Calculated properties

Rb<sub>3</sub>AgAu<sub>3</sub> [Cmcm, #63] by r2SCAN+rVV10 → resistivity times mean free path 32.8 10⁻¹⁶ Ω m², resistivity times mean free path, along the best axis 17.8 10⁻¹⁶ Ω m², resistivity times mean free path, along the worst axis 76.0 10⁻¹⁶ Ω m², spin polarisation of the current, negative for the minority spin 0.00 %
Ni<sub>2</sub>In<sub>3</sub>SnO<sub>8</sub> [C2/m, #12] by r2SCAN meta-GGA → resistivity times mean free path 42.0 10⁻¹⁶ Ω m², resistivity times mean free path, along the best axis 38.4 10⁻¹⁶ Ω m², resistivity times mean free path, along the worst axis 47.6 10⁻¹⁶ Ω m², spin polarisation of the current, negative for the minority spin 22 %
PbCuOSe [P4/nmm, #129] by r2SCAN meta-GGA → resistivity times mean free path 22.2 10⁻¹⁶ Ω m², resistivity times mean free path, along the best axis 15.9 10⁻¹⁶ Ω m², resistivity times mean free path, along the worst axis 102.2 10⁻¹⁶ Ω m², spin polarisation of the current, negative for the minority spin 0.00 %